[GFN1-xTB (tight binding)] WMoS3Se in P3m1, no. 156, -3% uniaxial deformation along [1-100]: calculated minimum vertical band gap = 1.032 eV